DFT results

Crystal	Space group	System	Theory	Remark	Result
the Σ5 (740)/(810)[001] asymmetric tilt grain boundary in diamond-cubic Si	-	-	HSE06 hybrid DFT	from thin grains and few k-points, so it can be tenths of an eV off	computed band gap 1.41 eV; highest occupied level relative to the bulk valence band maximum -0.12 eV; lowest empty level relative to the bulk conduction band minimum 0.16 eV
aluminium nitride (AlN)	P6_3mc	cleavage along a (10-10) plane decorated with Li interstitials, wurtzite-type, 1 Li per 4 planar primitive cells (1.62 at./nm²), electrically neutral cell, fracture through the 1.79 Å gap between atomic planes, Al and N in the outermost layer of each face	r2SCAN meta-GGA	on a k-mesh that may miss the band edges	computed band gap (at a rigid opening of 0.25 Å) 0.00 eV; computed band gap (at a rigid opening of 0.45 Å) 0.00 eV; computed band gap (at a rigid opening of 0.65 Å) 0.00 eV; computed band gap (at a rigid opening of 0.9 Å) 0.00 eV; computed band gap (at a rigid opening of 1.4 Å) 0.00 eV; computed band gap (at a rigid opening of 2.2 Å) 0.00 eV
gallium monoarsenide (GaAs)	F-43m	ordered alloy with B substituting for 1 of 8 Ga atoms, electrically neutral F-43m cell of Ga7BAs8, shear loading along [11-2] on (111), fully relaxed apart from the imposed shear	HSE06 on r2SCAN geometries	on a coarse k-mesh that may miss the band edges	band gap (from the highest filled to the lowest empty level, so zero if the guest adds carriers, at r2SCAN's highest stress) 0.00 eV
indium monophosphide (InP)	F-43m	fully relaxed (111)[1-10] shear deformation	HSE06 on r2SCAN geometries	on a coarse k-mesh that may miss the band edges	band gap (at r2SCAN's highest stress) 0.25 eV
gallium mononitride (GaN)	P6_3mc	B4 structure, fully relaxed (pure) shear in the (0001)[1-100] system	HSE06 on r2SCAN geometries	on a coarse k-mesh that may miss the band edges	band gap (at r2SCAN's highest stress) 1.93 eV
Σ21 (111) twist grain boundary in diamond-cubic Ge	-	-	HSE06 hybrid DFT	from thin grains and few k-points, so it can be tenths of an eV off	computed band gap 0.67 eV; highest occupied level relative to the bulk valence band maximum -0.04 eV; lowest empty level relative to the bulk conduction band minimum -0.09 eV
magnesium monoxide (MgO)	Fm-3m	fully relaxed (111)[1-10] shear deformation	r2SCAN meta-GGA	on a k-mesh that may miss the band edges; past the first instability in r2SCAN	computed band gap (at 17.5% shear strain) 4.87 eV; computed band gap (at 21% shear strain) 4.63 eV; computed band gap (at 24.5% shear strain) 4.41 eV; computed band gap (at 26.2% shear strain) 4.31 eV; computed band gap (at 28% shear strain) 4.20 eV; computed band gap (at 31.5% shear strain) 4.01 eV
the Σ59 (553)[1-10] symmetric tilt grain boundary in diamond-cubic C	-	-	r2SCAN meta-GGA	from thin grains and few k-points, so it can be tenths of an eV off	computed band gap 4.44 eV
free-standing monolayer 1T-HfS2	-	-	G₀W₀@r2SCAN	-	computed band gap 3.04 eV
lithium metaniobate (LiNbO3)	R3c	mode I cleavage on (01-12), LiNbO3-type, cleaved between atomic layers 0.98 Å apart to give Li- and O-terminated surfaces	r2SCAN meta-GGA	on a k-mesh that may miss the band edges	computed band gap (at a rigid opening of 1.05 Å) 2.25 eV; computed band gap (at a rigid opening of 1.4 Å) 1.86 eV; computed band gap (at a rigid opening of 1.9 Å) 1.48 eV; computed band gap (at a rigid opening of 2.6 Å) 1.15 eV; computed band gap (at a rigid opening of 3.6 Å) 0.91 eV
zinc monoxide (ZnO)	P6_3mc	mode I cleavage on (10-10), wurtzite, cleaved across the 1.87 Å interlayer spacing, mixed Zn/O termination on both faces	r2SCAN meta-GGA	on a k-mesh that may miss the band edges	computed band gap (rigidly separated, far apart) 0.87 eV
gallia (Ga2O3)	C2/m	β-Ga2O3 type, a > c > b, monoclinic angle 104°, [101] tension, other stress components relaxed	HSE06 on r2SCAN geometries	on a coarse k-mesh that may miss the band edges	band gap (at r2SCAN's highest stress) 3.63 eV
boron nitride (BN)	F-43m	under uniaxial tension along [100], all other stress components relaxed	r2SCAN meta-GGA	on a k-mesh that may miss the band edges; past the first instability in r2SCAN	computed band gap (at 42.5% tensile strain) 1.09 eV; computed band gap (at 45% tensile strain) 0.75 eV; computed band gap (at 47.5% tensile strain) 0.44 eV; computed band gap (at 50% tensile strain) 0.00 eV; computed band gap (at 52.5% tensile strain) 0.00 eV
(110) twin boundary of monoclinic ZrO2	-	-	HSE06 hybrid DFT	from thin grains and few k-points, so it can be tenths of an eV off; the two grains' band edges are offset, which narrows the gap; a lower structure may exist	computed band gap 5.36 eV; highest occupied level relative to the bulk valence band maximum 0.02 eV; lowest empty level relative to the bulk conduction band minimum 0.19 eV
free-standing monolayer 1T-PtSe2	-	-	HSE06 hybrid DFT	-	computed band gap 1.98 eV
free-standing monolayer 1T-SnS2	-	-	G₀W₀@r2SCAN	-	computed band gap 3.38 eV
(411) twin boundary in rutile TiO2	-	-	HSE06 hybrid DFT	from thin grains and few k-points, so it can be tenths of an eV off; the two grains' band edges are offset, which narrows the gap; may depend on the cell's size; a lower structure may exist; the boundary is a wide layer	computed band gap 3.66 eV; highest occupied level relative to the bulk valence band maximum -0.26 eV; lowest empty level relative to the bulk conduction band minimum 0.10 eV
zinc(II) sulfide (ZnS)	F-43m	mode I cleavage on (110), both surfaces Zn–S terminated, initial interplanar distance 1.91 Å at the cleavage plane	r2SCAN meta-GGA	on a k-mesh that may miss the band edges	computed band gap (at a rigid opening of 0.15 Å) 2.64 eV; computed band gap (at a rigid opening of 0.3 Å) 2.58 eV; computed band gap (at a rigid opening of 0.45 Å) 2.52 eV; computed band gap (at a rigid opening of 0.51 Å) 2.50 eV; computed band gap (at a rigid opening of 0.6 Å) 2.46 eV; computed band gap (at a rigid opening of 0.8 Å) 2.38 eV
the (102)[010] symmetric tilt grain boundary in rutile SnO2	-	-	r2SCAN meta-GGA	from thin grains and few k-points, so it can be tenths of an eV off	computed band gap 1.59 eV
carborundum (SiC)	P6_3mc	4H, uniaxial tensile stress along [10-10]	HSE06 on r2SCAN geometries	on a coarse k-mesh that may miss the band edges	band gap (at r2SCAN's highest stress) 1.77 eV
aluminium oxide (Al2O3)	R-3c	mode I cleavage on (11-20), α-Al2O3 structure type, two oxygen-terminated surfaces, bulk layer spacing 0.54 Å at the cut	r2SCAN meta-GGA	on a k-mesh that may miss the band edges	computed band gap (at a rigid opening of 0.15 Å) 6.78 eV; computed band gap (at a rigid opening of 0.3 Å) 6.21 eV; computed band gap (at a rigid opening of 0.45 Å) 5.64 eV; computed band gap (at a rigid opening of 0.6 Å) 5.08 eV; computed band gap (at a rigid opening of 0.8 Å) 4.42 eV; computed band gap (at a rigid opening of 1.05 Å) 3.76 eV
free-standing monolayer phosphorene	-	-	G₀W₀@r2SCAN	-	computed band gap 2.18 eV
hafnium dioxide (HfO2)	P2_1/c	baddeleyite-type, a < b < c setting, β = 100°, relaxed (pure) shear on the (011)[-100] slip system	HSE06 on r2SCAN geometries	on a coarse k-mesh that may miss the band edges	band gap (at r2SCAN's highest stress) 5.45 eV
trisilicon tetranitride (Si3N4)	P6_3/m	mode I cleavage on (0001), structure type: β-Si3N4, interlayer distance at cut: 1.45 Å, termination: Si + N on each side	r2SCAN meta-GGA	on a k-mesh that may miss the band edges	computed band gap (at a rigid opening of 0.15 Å) 4.72 eV; computed band gap (at a rigid opening of 0.3 Å) 4.36 eV; computed band gap (at a rigid opening of 0.45 Å) 3.90 eV; computed band gap (at a rigid opening of 0.6 Å) 3.40 eV; computed band gap (at a rigid opening of 0.8 Å) 2.78 eV; computed band gap (at a rigid opening of 1.05 Å) 2.11 eV
silicon(IV) oxide (SiO2)	P3_121	alpha-quartz, compressed in the [0001] direction with the remaining stresses relaxed to zero	r2SCAN meta-GGA	past the first instability in r2SCAN; on a coarse k-mesh that may miss the band edges	band gap (at r2SCAN's highest stress) 5.81 eV
LiTaO3	R3c	LiNbO3-type structure, in shear on (11-20) along [1-100], other stresses relaxed	r2SCAN meta-GGA	on a k-mesh that may miss the band edges; past the first instability in r2SCAN	computed band gap (at 17.5% shear strain) 4.01 eV; computed band gap (at 18.4% shear strain) 3.99 eV; computed band gap (at 19.2% shear strain) 3.97 eV; computed band gap (at 21% shear strain) 3.71 eV
RhAl	Pm-3m	free-standing 0.49 nm diameter [110] nanowire, 6 atoms per repeat, as Al3Rh3	PBEsol + non-self-consistent spin-orbit coupling on rescaled r2SCAN geometries	-	computed band gap 0.14 eV